DFT-HSE06 gives a Zn_Si-Sb_Si pair in Si (charge 0, spin 1/2, about Cs symmetry, nucleus: Si with 3 Si at 2.33 to 2.36 Å and 1 Zn at 2.40 Å, with the most spin, mean of 2 alike) (remark: probably depends on the cell's size; the isotropic part lacks core polarization) an eigenvalue of A(²⁹Si) closest to zero of -35.5 MHz, an intermediate-magnitude principal value of the ²⁹Si hyperfine tensor of -36.6 MHz and a ²⁹Si A-tensor eigenvalue of greatest magnitude of -105 MHz.